Simulation summary

[harmonic transition-state theory on rev-vdW-DF2] surface decomposition of Al(CH3)3Cl* to Al(CH3)3* + Cl* on the Al termination of NiAl(100) (remark: this method missed its lab check on barriers; a bond is so stretched that an adsorbate may be little more than its pieces): log10 of the forward rate constant in s⁻¹ (200 °C) = 12.3, log10 of the forward rate constant in s⁻¹ (300 °C) = 12.3, log10 of the forward rate constant in s⁻¹ (400 °C) = 12.3
[RPBE//rev-vdW-DF2] Ir(acac)3(a) + O(a) = Ir(acac)2(a) + CH3C(O)2CHC(CH3)O(a) on Ir(100), acac: acetylacetonate (remark: the saddle is only one stage's, and another may be higher; DFT didn't follow the whole path): activation barrier from the separately adsorbed reactants = 1.76 eV
[HSE06] monoclinic zirconium(IV) oxide, Ge substituting for Zr adjacent to Ge substituting for Zr, charge -1, spin 1/2, about C1 symmetry, nucleus: Ge with 3 O at 1.83 to 1.87 Å, part of the defect and with the most spin (remark: this charge is never the stable one; the isotropic part lacks core polarization): isotropic ⁷³Ge hyperfine coupling a = -1028 MHz, axial ⁷³Ge hyperfine coupling b (A∥ = a + 2b) = -15.6 MHz
[HISS] bixbyite diindium trioxide, Sn substituting for In adjacent to the In vacancy, at In sites with 6 O neighbors (average 2.18 Å) and 6 O neighbors (average 2.19 Å), spin moment 2 μB in the +2 charge state and 1 μB in the +1 charge state: mass-weighted displacement ΔQ between the charge states (+2/+1) = 3.08 amu^½ Å, largest displacement of an atom between the charge states (+2/+1) = 0.17 Å
[harmonic transition-state theory on optB88-vdW//rev-vdW-DF2] reaction Hf(cyclo[CCHCHCHCH])Cp(NH)Cl* → Hf(cyclo[CCHCHCHCH])Cp(NH)* + Cl* on Hf/N-terminated HfN(100) (remark: the same calculation in rev-vdW-DF2 missed its lab check on barriers): log10 of the forward rate constant in s⁻¹ (200 °C) = 1.5, log10 of the forward rate constant in s⁻¹ (300 °C) = 3.3, log10 of the forward rate constant in s⁻¹ (400 °C) = 4.6, log10 of the backward rate constant in s⁻¹ (300 °C, per site at unit coverages) = -1.0
[r2SCAN on r2SCAN+rVV10 geometries] bare monoclinic HfO2(001), C atom (bonded to 2 C and F) of intact adsorbed hexafluorobutadiene, coverage 0.95 per nm² (remark: the surface is metastable, as it has a lower form; at best metastable, as a reacted form is lower; a bond of the surface opens): Bader charge of C (ground state) = 0.61 e, Bader charge of C (with the core hole, counting its charge) = -0.64 e, adsorbate's gain of Bader electrons with the core hole (which overstates the charge transfer) = 0.22
[HSE06 on r2SCAN geometries] amorphous indium gallium zinc oxide with an atomic ratio of In:Ga:Zn = 1:4:1, Ga atom (bonded to 4 O; 2.96 Å from the defect) at an O vacancy (charge +2; the missing O was bonded to 2 Ga and 1 Zn; nearest metals Ga at 1.6 Å, Ga at 2.4 Å, Zn at 2.7 Å, Ga at 3.0 Å and Ga at 3.5 Å) (remark: such values missed their lab check; a learned potential made the glass; includes a lasting rearrangement of the glass): quadrupole coupling C_Q of ⁷¹Ga = -12.8 MHz
[r2SCAN+rVV10] α-cristobalite SiO2(101) surface with 4.9 single silanol groups per nm², gain peak (mostly the antisymmetric deformation of CH3 bonded to N; the lower in wavenumber of 2 such) in the infrared difference spectrum (after less before, reacting groups only, field normal to the surface, 20 cm-1 line width) of the step O-H* + Mo(NMe2)4 → O-Mo(NMe2)3* + HNMe2, cell area 1.6 nm² (remark: not checked against measurements; the product may have lower forms): infrared intensity gained (per cell, as that of one line of the same height) = 14 km/mol
[r²SCAN] Si vacancy (V_Si) near the SiO2/4H-SiC(1-100) interface, site bonded to 3 C + 1 O, 4H-SiC region, 0.2 Å from interface 2 (remark: one site in one model; the defect moves or rebonds away from this site; the same calculation in HSE06 missed its lab check): effective correlation energy U (charge +1) = 0.65 eV
[DD-r2SCAN + one-dimensional multiphonon theory with HSE06 coupling] B4 zinc monoxide, P substituting for O, total magnetic moment 1 μB for q = 0 and 0 μB for q = -1 (remark: from an extrapolated curve; other routes probably dominate; such values missed their lab check badly, and real capture can be far faster): direct multiphonon capture cross-section at 300 K (hole capture at charge -1) = 1.9e-23 cm²
[RPBE//rev-vdW-DF2] reaction TiCl4* → TiCl3* + Cl* on Al-terminated γ-TiAl(110) precovered with 8.8 H per nm², surface cell area 1.37 nm²: activation barrier from the adsorbed reactant = 0.41 eV, energy of the transition state relative to the gas-phase reactant = -1.01 eV, energy of the transition state less that on the clean surface, both relative to the gas = -0.21 eV
[LDA + Kubo-Greenwood on PBEsol geometries] cubic ruthenium monosilicide in Pm-3m, chlorine atoms randomly occupying silicon lattice sites, 6.1 defects per 100 lattice sites, i.e. 12% of the Si sublattice, static lattice, directionally averaged: residual resistivity = 85.2 μΩ cm, residual resistivity per defect concentration = 14 μΩ cm per % of sites
[r²SCAN] amorphous oxide of In and Ga in the atomic ratio 1:2, O atom (bonded to 1 In and 2 Ga; 3.53 Å from the defect) at an O vacancy (charge +2; the missing O was bonded to 1 In and 2 Ga; nearest metals Ga at 2.0 Å, Ga at 2.3 Å, In at 2.5 Å, Ga at 2.9 Å and Ga at 3.1 Å) (remark: not checked against measurements; a learned potential made the glass; without the cell's charged background, about 0.2 eV higher per unit of positive charge; with the core hole its sign may differ): initial-state O 1s binding-energy shift (relative to its element's mean in the defect-free film) = 0.23 eV, initial-state O 1s binding-energy shift (relative to the same atom without the defect) = 0.08 eV
[ωB97M-V/C-PCM//B3LYP-D4] Si–O bond-breaking reaction of the HF2⁻ anion with the aluminum silicate cluster SiF3-OAl(OH)2(H2O) in water, explicit solvation by 3 further H2O, 1 mol dm⁻³ etchant, by an associative mechanism (remark: this method missed its lab check; includes the metal's uptake of water; the metal may hold too few waters; forms with a further bridge, which can be much lower, were left out): Gibbs energy of the fourth transition state relative to the separated reactants (Si-O breaks, 25 °C) = -15.1 kJ/mol, Gibbs energy of the product complex relative to the separated reactants (25 °C) = -27.0 kJ/mol
[HSE06] cubic CdMg3Te4 in P-43m, Si substituting for Cd, ordered compound, μ_i set to the pure elements (remark: not checked against measurements): formation energy with Fermi level in mid gap = 2.67 eV, most stable charge with Fermi level in mid gap = 1 e, formation energy with Fermi level at valence band top (charge +2) = 0.10 eV, formation energy with Fermi level at valence band top (charge +1) = 1.29 eV, formation energy with Fermi level at valence band top (charge 0) = 2.73 eV, formation energy with Fermi level at valence band top (charge -1) = 5.47 eV
[RPBE] diffusion of Cl in the plane of the coincidence interface of Ir(111) with Si-terminated 3C-SiC(111), 4:3 lattice match, 30° rotation, strains of 1.9% and 1.9% in SiC (remark: the same calculation in r2SCAN missed its lab check; an idealized interface): energy of the substitutional Cl above the most stable state of Cl there = 0.50 eV, energy of the pair of substitutional Cl and a vacancy on Ir sites above the most stable state of Cl there = 0.00 eV
[r2SCAN on r2SCAN+rVV10 geometries] bare CoSi2(111) slab whose topmost trilayer is Si–Co–Si, Cl atom (bonded to Si and Co of the surface) of reacted PCl3 (split into P (on Co and Si), 2 × Cl (on Si) and Cl (on Co and Si)), surface concentration Γ = 0.91 nm⁻² (remark: other products may be lower): Bader charge of Cl (ground state) = -0.70 e, Bader charge of Cl (with the core hole, counting its charge) = -0.10 e, adsorbate's gain of Bader electrons with the core hole (which overstates the charge transfer) = 0.41
[rev-vdW-DF2] *HCOOH → *HCOO + *H on C6H6*-precovered Mo(110), 1.7 C6H6* nm⁻², surface cell area 1.75 nm² (remark: not checked against measurements): reaction energy (each species adsorbed separately) = -1.21 eV
[PBEsol at r2SCAN's lattice] 4H-carborundum, Cl substituting for C adjacent to Si on the C site, polytype 4H, total charge Q = +2, local symmetry Cs: mean distance from Si to 4 Si neighbours (for the defect's Si) = 2.148 Å
[PBEsol ΔSCF on r2SCAN geometries] sapphire (aluminum(III) oxide), Y substituting for Al adjacent to H in an interstitial position, charge +1, atom: Al with 6 O at 1.78 to 2.19 Å, 2.1 Å from the defect (remark: such values missed their lab check, which had only other elements): core-level Al 2p binding-energy shift (relative to the perfect crystal) = 0.57 eV
[HSE06 ΔSCF on r2SCAN geometries] amorphous In-Zn oxide (In:Zn = 1:2), O atom (neighbours Zn at 2.02 Å (which has 5 O), Zn at 2.06 Å (4 O), In at 2.38 Å (6 O), In at 2.41 Å (6 O), In at 2.42 Å (6 O)), defect-free, quenched sample 4 (remark: not checked against measurements; a learned potential made the glass): core-level O 1s binding-energy shift (relative to its element's mean in the defect-free film) = 0.00 eV
[PBEsol ΔSCF on HSE06 geometries] coherently strained Si0.5Ge0.5 on (001) silicon, Ge atom (bonded to 1 Si at 2.40 Å and 2 Ge at 2.44 to 2.58 Å; 2.1 Å from the defect's centre; 6.4 Å into the Si0.5Ge0.5 from the interface) at a Si vacancy (charge 0; 4.9 Å into the Si0.5Ge0.5 from the interface) in a stack (remark: atoms' shifts narrowly missed their lab check; one small model of the interface): core-level Ge 2p binding-energy shift (relative to the mean line inside the Si0.5Ge0.5 without the defect) = -0.21 eV, initial-state part of the Ge 2p shift (relative to the mean line inside the Si0.5Ge0.5 without the defect) = 0.04 eV, final-state (screening) part of the Ge 2p shift (relative to the mean line inside the Si0.5Ge0.5 without the defect) = -0.25 eV
[PBE0-D3(BJ)//ωB97X-D3(BJ)] the gas-phase abstraction Zn(CH3)2 + Cl → Zn(CH2)(CH3) + HCl (remark: the same calculation in ωB97M-V missed its lab check on activation energies; the saddle lies below the separated products): activation enthalpy at 298 K (from separated reactants, doublet path) = -41.8 kJ/mol
[RPBE//rev-vdW-DF2] SiHCl3(ads) on Si-terminated t-WSi2(112) (Br precoverage = 6.4 nm⁻²), surface cell area 1.24 nm² (remark: the same calculation in rev-vdW-DF2 missed its lab check on clean surfaces; the surface itself rearranges; the layer has a lower arrangement that the search missed): adsorption energy (negative if bound) = 0.22 eV, change in adsorption energy from the clean surface (positive if weaker) = -0.01 eV